At the r2SCAN on HSE06 geometries level, C on O's site in monoclinic HfO2 in P21/c (charge +3, spin 1/2, on the O site with 3 Hf at a mean 2.08 Å, about C1 symmetry, nucleus: Hf with 6 O at 2.02 to 2.28 Å and 1 C at 2.45 Å, 2.45 Å from the atom with the most spin) (remark: the isotropic part lacks core polarization) shows an isotropic ¹⁷⁷Hf hyperfine coupling a of 55.2 MHz and an axial ¹⁷⁷Hf hyperfine coupling b (A∥ = a + 2b) of 6.38 MHz.

According to DD-PBE0 on HSE06 geometries, N on O's site next to interstitial H in HfSiO4 in I41/amd (charge +1, spin 1/2, about C1 symmetry, nucleus: Hf with 7 O at 2.04 to 2.30 Å, 1 N at 2.23 Å and 1 H at 2.55 Å, 2.23 Å from the atom with the most spin) (remark: this charge is never the stable one; the isotropic part lacks core polarization) has an isotropic ¹⁷⁷Hf hyperfine coupling a of -15.1 MHz and an axial ¹⁷⁷Hf hyperfine coupling b (A∥ = a + 2b) of -0.31 MHz.

According to DD-PBE0 on HSE06 geometries, Fe on the Hf site (FeHf) in ordered Hf0.5Zr0.5O2 in Pc, monoclinic (polar orthorhombic phase, Hf and Zr in alternate (001) planes, charge +2, spin 2, about C1 symmetry, nucleus: Hf with 7 O at 2.10 to 2.23 Å, 3.7 Å from the atom with the most spin) (remark: hardly checked against measurements for such a metal; a lower, rearranged state exists; the ground state is unsure; the isotropic part lacks core polarization) has an isotropic ¹⁷⁷Hf hyperfine coupling a of -2.83 MHz and an axial ¹⁷⁷Hf hyperfine coupling b (A∥ = a + 2b) of -0.08 MHz.